Calculated properties

optB86b-vdW predicts that a Vac_{Si}⁰ center (site 2 of 3) in tetragonal Sr2Pt3AuSi4 in P-4m2 (40-atom cell, μi = μi(pure element)) (remark: doubtful: it includes the strain energy of another functional's geometry) has a formation energy of 1.5 eV.
HSE06+D3 predicts that a sheet of InGaSTe in R3m (1 layer) has a calculated Eg (direct) of 2.353 eV and a hole eff. mass (directional harmonic avg.) of 0.206 m_e.
PBEsol predicts that the (11-20) surface of Ti4C2PSe in P-6m2 (8.0 Å film) has a vacuum work function of 4.1 eV.
PBEsol gives hexagonal Zr2BTe in P6_3/mmc an a-axis length of 3.607 angstrom, a lattice parameter c of 13.28 angstrom, a crystallographic density Dx of 7.122 g/cm3, a mean distance to the closest neighbouring atom of 2.556 angstrom and a separation of the closest pair of atoms of 2.429 angstrom.
r²SCAN predicts that a (100)-oriented surface of tetragonal MnCoZn2 in I4/mmm (7.3 Å thick film) has a mean distance to the closest neighbouring atom of 2.548 angstrom, a geometric slab thickness excluding atomic radii of 5.595 angstrom and a separation of the closest pair of atoms of 2.537 angstrom.
HSEsol gives a (010)-oriented surface of orthorhombic Ir5Pt in Cmmm (5.8 Å thick film) a calculated E_gap of 0.0 eV.
PBEsol gives a H_{i}⁰ center in orthorhombic MnFe5CoNi in Immm (32-site supercell) a mean density of states in a window of roughly ±0.4 eV centred on EF of 1.124 states/eV per atom, a DOS spin polarization near EF of -2.02 %, a net μ_spin per cell of 64.05 Bohr magnetons and a highest spin moment of any atom of 2.469 Bohr magnetons.
HSE06@PBE predicts that a N_{O} center (next to 2 Cd, 1 Mg and 1 Zn) in monoclinic MgCdZn2O4 in Pm (doped with 6.25% nitrogen) has a calculated largest gap near EF of 1.800 eV, a calculated gap between the highest occupied and lowest unoccupied levels of 1.800 eV, a net μ_spin per cell of 1 Bohr magnetons and a highest spin moment of any atom of 0.232 Bohr magnetons.
HSE06+BSE predicts that the (110) surface of TiRhAs in F-43m (4.1 Å film) has a binding energy Eb of the lowest-energy direct exciton of 0.375 eV and a lowest bright exciton energy of 0.842 eV.
PBEsol gives monoclinic Hg2Mg2BeSe3Te2 in Cm a polycrystalline longitudinal sound velocity of 3.466 km/s, a polycrystalline shear wave velocity of 1.688 km/s and a Debye characteristic temperature from elastic data of 187.2 K.
HSE06 predicts that the (100) surface of SrZnO2 in Pnma (5.8 Å film) has an IP of 6.0 eV.
r²SCAN gives a Bi_{Se} center (next to 3 Pd) in a sheet of PdSnSe3 (on 1 of 12 sublattice sites) an energy of substitution of 0.4 eV.